Relaxed structures from a DFT study of Zn on Si's site at the 90° Shockley partial in Si (Fd-3m)

They can include metastable forms and reference structures, such as a clean host or a free molecule. Learned potentials proposed many of the starting structures, and made any amorphous part.

The defect in the dipole's cell (Si575Zn, charge -2), relaxed in r2SCAN:
576
Lattice="18.8602 -18.9094 0.0129 21.0645 18.9094 -0.0214 0 0 15.3992" pbc="T T T"
Si 19.638 -16.148 0.017
Si 21.826 -15.348 0.019
Si 15.066 -13.001 0.007
Si 21.736 -12.99 0.013
Si 17.285 -12.203 0.015
Si 23.92 -12.161 0.012
Si 10.546 -9.89 0.011
Si 17.262 -9.837 0.01
Si 23.899 -9.819 0.008
Si 19.487 -9.051 0.011
Si 19.523 -6.69 0.011
Si 26.13 -6.698 0.001
Si 8.259 -5.887 0.008
Si 15.069 -5.898 0.004
Si 21.751 -5.898 0.009
Si 28.341 -5.929 0.023
Si 28.39 -3.585 0.03
Si 15.17 -3.532 0.004
Si 21.861 -3.539 0.009
Si 3.676 -2.756 0.02
Si 17.445 -2.756 0.005
Si 24.095 -2.745 0.001
Si 17.743 -0.407 0.013
Si 1.077 0.397 0.03
Si 19.982 0.398 -0.005
Si 20.261 2.748 0.006
Si 27.018 2.716 -0.01
Si 7.338 2.79 0.001
Si 13.743 2.893 0.017
Si 29.307 3.414 0.02
Si 22.51 3.542 0.004
Si 36.221 3.54 0.011
Si 15.953 3.603 0.007
Si 29.341 5.795 0.031
Si 16.016 5.939 0.01
Si 22.62 5.902 0.004
Si 18.227 6.708 0.004
Si 24.866 6.674 0.004
Si 24.894 9.042 0.003
Si 11.643 9.062 -0.008
Si 18.249 9.054 0.006
Si 13.849 9.825 0.026
Si 20.457 9.848 -0.001
Si 27.13 9.826 0.012
Si 20.42 12.204 -0.003
Si 27.101 12.202 0
Si 16.024 12.932 -0.005
Si 22.629 12.996 -0.005
Si 22.533 15.355 -0.007
Si 18.103 16.135 -0.008
Si 3.343 -0.397 0.081
Si 7.628 0.427 0.071
Si 13.826 12.158 0.059
Si 30.605 -2.868 0.17
Si 13.349 0.611 0.263
Si 31.147 -0.63 0.649
Si 11.135 0.615 1.254
Si 33.341 -0.613 1.664
Si 11.72 -3.427 1.805
Si 10.577 2.866 1.759
Si 16.33 -16.143 1.941
Si 18.528 -15.344 1.947
Si 18.421 -12.987 1.937
Si 25.023 -12.959 1.923
Si 13.888 -12.262 1.931
Si 20.628 -12.196 1.937
Si 13.89 -9.869 1.925
Si 20.599 -9.84 1.933
Si 27.188 -9.819 1.907
Si 16.129 -9.065 1.937
Si 29.405 -9.094 1.927
Si 9.431 -9.049 1.936
Si 22.807 -9.04 1.935
Si 29.403 -6.775 1.934
Si 16.168 -6.688 1.94
Si 22.839 -6.689 1.932
Si 9.435 -6.644 1.928
Si 18.415 -5.907 1.937
Si 25.054 -5.905 1.926
Si 11.686 -5.826 1.867
Si 25.149 -3.552 1.927
Si 4.83 -3.534 1.948
Si 18.523 -3.543 1.94
Si 33.752 -2.902 1.931
Si 20.774 -2.75 1.93
Si 14.058 -2.702 1.908
Si 21.051 -0.398 1.914
Si 27.626 -0.422 1.88
Si 23.321 0.393 1.865
Si 37.708 0.404 1.916
Si 23.605 2.745 1.929
Si 4.074 2.762 1.933
Si 16.966 2.754 1.937
Si 32.715 3.372 1.901
Si 19.192 3.544 1.933
Si 25.89 3.488 1.918
Si 6.226 3.608 1.905
Si 12.71 3.728 1.921
Si 32.712 5.788 1.906
Si 19.298 5.9 1.93
Si 25.989 5.867 1.922
Si 12.734 6.036 1.931
Si 14.949 6.738 1.935
Si 21.523 6.696 1.928
Si 8.341 6.768 1.862
Si 28.261 9.033 1.944
Si 14.953 9.065 1.947
Si 21.556 9.057 1.927
Si 17.155 9.843 1.932
Si 23.781 9.845 1.925
Si 17.118 12.184 1.932
Si 23.753 12.211 1.924
Si 19.308 12.989 1.924
Si 25.977 13.01 1.925
Si 19.209 15.339 1.916
Si 21.394 16.144 1.917
Si 21.078 18.504 1.929
Si 31.6 -6.02 2.029
Si 27.365 -2.778 1.956
Si 7.056 -2.707 1.956
Si 14.532 -0.374 2.009
Si 4.477 0.415 2
Si 16.75 0.4 1.961
Si 30.347 2.665 2.008
Si 28.251 6.639 1.952
Si 31.581 -3.699 2.097
Si 6.79 -0.34 2.106
Si 29.827 0.345 2.308
Si 11.234 -0.344 3.462
Si 34.248 0.334 3.678
Si 9.469 3.683 3.694
Si 26.091 -9.067 3.84
Si 12.773 -9.038 3.843
Si 12.792 -6.637 3.823
Si 24.082 -2.755 3.848
Si 10.659 -2.65 3.753
Si 24.304 -0.4 3.823
Si 36.561 -0.414 3.787
Si 1.101 0.406 3.848
Si 26.523 0.372 3.773
Si 33.971 2.704 3.809
Si 13.682 2.781 3.827
Si 36.201 3.526 3.83
Si 22.628 5.905 3.849
Si 9.45 6.008 3.764
Si 31.605 6.623 3.845
Si 24.876 6.683 3.842
Si 24.909 9.06 3.846
Si 20.411 12.195 3.849
Si 27.142 12.257 3.849
Si 22.618 12.987 3.846
Si 22.516 15.343 3.842
Si 18.105 16.147 3.84
Si 19.65 -16.144 3.871
Si 21.834 -15.341 3.872
Si 15.057 -13.015 3.853
Si 21.733 -12.99 3.862
Si 17.282 -12.217 3.859
Si 23.925 -12.193 3.858
Si 10.544 -9.88 3.859
Si 17.26 -9.851 3.857
Si 23.892 -9.849 3.856
Si 19.486 -9.061 3.857
Si 19.524 -6.7 3.856
Si 26.097 -6.739 3.851
Si 28.312 -6.036 3.855
Si 15.054 -5.873 3.863
Si 21.748 -5.903 3.856
Si 8.322 -5.807 3.862
Si 28.336 -3.728 3.863
Si 34.816 -3.614 3.882
Si 15.129 -3.495 3.869
Si 21.855 -3.548 3.852
Si 8.309 -3.391 3.853
Si 3.652 -2.763 3.864
Si 17.423 -2.744 3.866
Si 3.332 -0.403 3.871
Si 17.726 -0.395 3.922
Si 13.431 0.423 3.901
Si 19.997 0.395 3.873
Si 20.264 2.748 3.859
Si 26.985 2.703 3.871
Si 7.296 2.893 3.856
Si 22.51 3.54 3.851
Si 15.898 3.552 3.856
Si 29.35 5.815 3.907
Si 15.992 5.904 3.859
Si 18.208 6.685 3.853
Si 11.642 6.773 3.853
Si 18.238 9.035 3.853
Si 11.639 9.093 3.86
Si 13.859 9.811 3.883
Si 20.445 9.838 3.852
Si 27.148 9.868 3.856
Si 13.844 12.131 3.917
Si 16.021 12.953 3.866
Si 30.47 -2.866 4.026
Si 29.332 3.411 3.976
Si 7.703 0.602 4.122
Si 29.913 -0.611 4.523
Si 9.907 0.607 5.123
Si 27.701 -0.609 5.525
Si 10.444 2.851 5.628
Si 11.71 -3.438 5.738
Si 33.413 -0.427 5.718
Si 37.692 0.396 5.707
Si 8.357 6.75 5.715
Si 21.098 18.513 5.744
Si 16.291 -16.153 5.784
Si 18.502 -15.358 5.791
Si 18.409 -12.998 5.788
Si 25.023 -12.943 5.796
Si 13.935 -12.213 5.781
Si 20.618 -12.208 5.788
Si 20.587 -9.852 5.786
Si 13.912 -9.836 5.769
Si 27.196 -9.826 5.761
Si 9.429 -9.053 5.787
Si 16.147 -9.051 5.78
Si 22.795 -9.058 5.78
Si 29.401 -9.063 5.796
Si 9.432 -6.651 5.784
Si 16.181 -6.683 5.777
Si 22.821 -6.712 5.782
Si 29.399 -6.74 5.804
Si 31.604 -5.998 5.847
Si 18.426 -5.906 5.781
Si 25.031 -5.94 5.776
Si 11.68 -5.835 5.762
Si 25.096 -3.604 5.779
Si 4.815 -3.546 5.78
Si 18.536 -3.547 5.779
Si 27.307 -2.892 5.77
Si 20.787 -2.751 5.78
Si 33.704 -2.791 5.786
Si 7.027 -2.709 5.77
Si 14.018 -2.698 5.818
Si 21.071 -0.401 5.791
Si 4.318 0.408 5.822
Si 16.589 0.405 5.846
Si 23.311 0.403 5.773
Si 16.946 2.748 5.784
Si 4.084 2.774 5.782
Si 23.599 2.755 5.78
Si 19.177 3.537 5.776
Si 25.876 3.524 5.778
Si 32.856 3.499 5.781
Si 6.239 3.631 5.8
Si 12.657 3.583 5.755
Si 12.702 5.928 5.763
Si 19.294 5.895 5.777
Si 25.973 5.892 5.777
Si 32.777 5.875 5.771
Si 14.916 6.691 5.787
Si 21.521 6.689 5.773
Si 28.232 6.662 5.805
Si 14.939 9.03 5.803
Si 21.553 9.05 5.773
Si 28.255 9.049 5.784
Si 17.145 9.814 5.779
Si 23.779 9.836 5.771
Si 17.12 12.156 5.776
Si 23.748 12.202 5.768
Si 19.304 12.989 5.773
Si 25.968 13.002 5.769
Si 19.211 15.347 5.768
Si 21.4 16.149 5.768
Si 31.577 -3.674 5.903
Si 6.526 -0.374 5.883
Si 14.266 -0.337 5.947
Si 30.627 2.68 5.885
Si 31.226 0.371 6.183
Si 9.814 -0.374 7.309
Si 26.788 0.334 7.548
Si 10.408 -2.682 7.596
Si 24.463 -0.406 7.643
Si 34.51 0.374 7.61
Si 9.464 3.676 7.588
Si 9.441 5.999 7.642
Si 19.645 -16.147 7.713
Si 21.831 -15.347 7.715
Si 15.065 -12.999 7.716
Si 21.738 -12.989 7.713
Si 17.287 -12.204 7.716
Si 23.922 -12.16 7.712
Si 10.546 -9.872 7.715
Si 17.261 -9.838 7.712
Si 23.901 -9.817 7.708
Si 12.782 -9.057 7.697
Si 19.486 -9.052 7.711
Si 26.108 -9.035 7.686
Si 12.814 -6.671 7.674
Si 19.522 -6.691 7.711
Si 26.132 -6.695 7.702
Si 8.259 -5.885 7.709
Si 15.07 -5.898 7.705
Si 21.75 -5.9 7.709
Si 28.344 -5.926 7.725
Si 28.391 -3.58 7.735
Si 34.804 -3.631 7.689
Si 8.184 -3.512 7.698
Si 15.17 -3.532 7.704
Si 21.859 -3.54 7.709
Si 3.677 -2.754 7.72
Si 17.444 -2.757 7.705
Si 24.095 -2.749 7.703
Si 17.742 -0.408 7.713
Si 36.72 -0.406 7.667
Si 1.08 0.398 7.731
Si 19.981 0.396 7.695
Si 20.251 2.747 7.701
Si 27.024 2.698 7.668
Si 34.002 2.71 7.724
Si 7.34 2.791 7.702
Si 13.741 2.893 7.717
Si 29.34 3.424 7.742
Si 22.496 3.544 7.698
Si 36.218 3.544 7.705
Si 15.95 3.602 7.709
Si 29.356 5.826 7.72
Si 16.015 5.937 7.711
Si 22.616 5.903 7.701
Si 31.607 6.634 7.701
Si 11.646 6.741 7.684
Si 18.226 6.707 7.703
Si 24.861 6.679 7.703
Si 24.891 9.047 7.7
Si 11.644 9.063 7.692
Si 18.249 9.052 7.705
Si 13.85 9.825 7.726
Si 20.456 9.849 7.699
Si 27.125 9.838 7.707
Si 20.42 12.205 7.698
Si 27.099 12.21 7.696
Si 16.02 12.942 7.691
Si 22.629 12.997 7.695
Si 22.534 15.356 7.693
Si 18.1 16.137 7.691
Si 3.345 -0.395 7.781
Si 7.63 0.428 7.771
Si 13.826 12.158 7.761
Si 30.604 -2.844 7.865
Si 13.349 0.61 7.963
Si 31.134 -0.596 8.379
Si 11.135 0.615 8.955
Si 33.342 -0.601 9.378
Si 11.72 -3.426 9.505
Si 10.577 2.866 9.46
Si 16.335 -16.142 9.637
Si 18.531 -15.344 9.637
Si 18.421 -12.986 9.638
Si 25.023 -12.958 9.623
Si 13.89 -12.259 9.641
Si 20.628 -12.196 9.636
Si 13.891 -9.867 9.631
Si 20.599 -9.84 9.632
Si 27.188 -9.817 9.608
Si 16.13 -9.063 9.639
Si 29.405 -9.092 9.628
Si 9.431 -9.047 9.644
Si 22.807 -9.039 9.634
Si 29.402 -6.772 9.637
Si 16.168 -6.687 9.641
Si 22.839 -6.689 9.633
Si 9.435 -6.642 9.629
Si 18.416 -5.906 9.637
Si 25.054 -5.904 9.627
Si 11.687 -5.825 9.568
Si 25.149 -3.552 9.63
Si 4.831 -3.534 9.648
Si 18.523 -3.543 9.64
Si 33.746 -2.894 9.633
Si 14.059 -2.702 9.608
Si 20.775 -2.75 9.631
Si 21.054 -0.398 9.614
Si 27.63 -0.422 9.596
Si 23.325 0.393 9.566
Si 37.705 0.404 9.62
Si 23.606 2.746 9.606
Si 4.075 2.762 9.633
Si 16.967 2.754 9.637
Si 32.718 3.378 9.648
Si 19.192 3.544 9.633
Si 25.889 3.491 9.606
Si 6.226 3.608 9.605
Si 12.71 3.729 9.622
Si 32.714 5.793 9.628
Si 19.298 5.899 9.629
Si 25.987 5.87 9.614
Si 12.734 6.036 9.631
Si 14.949 6.738 9.636
Si 21.522 6.696 9.627
Si 8.341 6.769 9.562
Si 28.26 9.038 9.625
Si 14.954 9.065 9.647
Si 21.556 9.057 9.626
Si 17.154 9.843 9.628
Si 23.781 9.846 9.625
Si 17.118 12.185 9.627
Si 23.754 12.211 9.623
Si 19.308 12.99 9.623
Si 25.978 13.009 9.626
Si 19.208 15.341 9.616
Si 21.393 16.144 9.615
Si 21.076 18.503 9.626
Si 31.596 -6.008 9.723
Si 27.365 -2.778 9.662
Si 7.056 -2.707 9.656
Si 14.532 -0.374 9.709
Si 4.477 0.415 9.701
Si 16.75 0.4 9.661
Si 30.349 2.677 9.744
Si 28.247 6.647 9.654
Si 31.572 -3.684 9.799
Si 6.79 -0.34 9.806
Si 29.82 0.358 10.052
Si 11.234 -0.344 11.163
Si 34.242 0.341 11.403
Si 9.467 3.683 11.395
Si 26.089 -9.067 11.54
Si 12.772 -9.037 11.548
Si 12.792 -6.637 11.524
Si 24.084 -2.751 11.55
Si 10.659 -2.651 11.453
Si 24.314 -0.396 11.526
Si 36.553 -0.415 11.487
Si 1.099 0.405 11.547
Si 26.528 0.391 11.48
Si 26.984 2.726 11.544
Si 33.997 2.716 11.545
Si 13.684 2.781 11.528
Si 22.523 3.539 11.544
Si 36.215 3.525 11.522
Si 22.631 5.903 11.546
Si 9.449 6.007 11.464
Si 24.879 6.68 11.543
Si 24.911 9.057 11.544
Si 20.411 12.194 11.548
Si 27.144 12.249 11.546
Si 22.619 12.986 11.546
Si 22.515 15.343 11.541
Si 18.105 16.148 11.539
Si 19.645 -16.144 11.568
Si 21.83 -15.342 11.569
Si 15.06 -13.014 11.562
Si 21.732 -12.991 11.562
Si 17.281 -12.214 11.56
Si 23.924 -12.193 11.557
Si 10.545 -9.891 11.563
Si 17.263 -9.848 11.559
Si 23.891 -9.85 11.556
Si 19.488 -9.059 11.557
Si 19.525 -6.698 11.557
Si 26.097 -6.739 11.552
Si 28.309 -6.032 11.558
Si 15.054 -5.871 11.563
Si 21.749 -5.901 11.556
Si 8.322 -5.808 11.563
Si 28.341 -3.724 11.568
Si 34.819 -3.623 11.579
Si 15.13 -3.494 11.569
Si 21.858 -3.545 11.553
Si 8.309 -3.392 11.554
Si 3.652 -2.765 11.564
Si 17.424 -2.743 11.566
Si 3.331 -0.405 11.57
Si 17.728 -0.394 11.621
Si 13.431 0.424 11.6
Si 20 0.396 11.572
Si 20.273 2.748 11.554
Si 7.294 2.892 11.557
Si 15.901 3.552 11.557
Si 29.332 5.805 11.589
Si 15.993 5.904 11.559
Si 31.596 6.613 11.564
Si 18.209 6.686 11.552
Si 11.641 6.773 11.552
Si 18.238 9.036 11.551
Si 11.638 9.092 11.56
Si 13.856 9.816 11.579
Si 20.446 9.838 11.552
Si 27.152 9.857 11.554
Si 13.84 12.138 11.613
Si 16.022 12.948 11.56
Si 30.466 -2.846 11.725
Si 29.296 3.43 11.69
Si 7.702 0.602 11.823
Si 29.964 -0.583 12.273
Si 9.906 0.606 12.823
Si 27.726 -0.586 13.228
Si 10.444 2.85 13.327
Si 11.71 -3.438 13.438
Si 33.405 -0.468 13.428
Si 37.689 0.395 13.407
Si 8.355 6.749 13.414
Si 21.095 18.512 13.443
Si 16.294 -16.153 13.485
Si 18.502 -15.358 13.491
Si 18.409 -12.998 13.488
Si 25.022 -12.944 13.496
Si 13.932 -12.193 13.481
Si 20.618 -12.207 13.488
Si 13.926 -9.823 13.468
Si 20.589 -9.85 13.485
Si 27.195 -9.828 13.46
Si 9.428 -9.057 13.487
Si 22.796 -9.056 13.48
Si 29.4 -9.063 13.495
Si 16.155 -9.037 13.48
Si 9.433 -6.655 13.484
Si 16.189 -6.673 13.477
Si 22.823 -6.708 13.482
Si 29.399 -6.742 13.503
Si 31.602 -5.993 13.545
Si 18.431 -5.898 13.48
Si 25.034 -5.933 13.476
Si 11.68 -5.836 13.462
Si 4.815 -3.552 13.48
Si 25.105 -3.596 13.479
Si 18.541 -3.541 13.479
Si 27.313 -2.87 13.469
Si 33.721 -2.813 13.487
Si 7.025 -2.71 13.47
Si 14.019 -2.697 13.517
Si 20.79 -2.745 13.479
Si 21.075 -0.397 13.49
Si 4.316 0.408 13.521
Si 16.591 0.406 13.545
Si 23.313 0.408 13.472
Si 16.955 2.749 13.484
Si 4.078 2.773 13.482
Si 23.608 2.759 13.478
Si 19.189 3.538 13.476
Si 25.882 3.521 13.476
Si 32.837 3.481 13.468
Si 6.234 3.63 13.5
Si 12.657 3.583 13.454
Si 32.803 5.846 13.467
Si 12.703 5.928 13.462
Si 19.297 5.897 13.476
Si 25.978 5.888 13.477
Si 14.916 6.694 13.485
Si 21.525 6.687 13.473
Si 28.237 6.651 13.505
Si 14.937 9.033 13.5
Si 21.556 9.048 13.473
Si 28.257 9.037 13.485
Si 17.146 9.814 13.477
Si 23.783 9.833 13.471
Si 17.12 12.154 13.474
Si 23.749 12.198 13.468
Si 19.304 12.988 13.472
Si 25.97 12.994 13.469
Si 19.211 15.345 13.467
Si 21.399 16.148 13.467
Si 31.582 -3.672 13.596
Si 6.524 -0.375 13.582
Si 14.268 -0.336 13.646
Zn 30.599 2.704 13.564
Si 31.294 0.419 13.913
Si 9.812 -0.375 15.009
Si 26.782 0.352 15.241
Si 10.407 -2.683 15.295
Si 24.465 -0.402 15.342
Si 34.513 0.371 15.299
Si 9.463 3.675 15.286
Si 9.441 5.998 15.341
Si 12.779 -9.06 15.392
Si 26.106 -9.037 15.385
Si 12.813 -6.674 15.373
Si 34.813 -3.648 15.389
Si 8.184 -3.513 15.397
Si 36.718 -0.41 15.368
Si 34.016 2.714 15.378
Si 31.596 6.614 15.377
Si 11.645 6.739 15.383
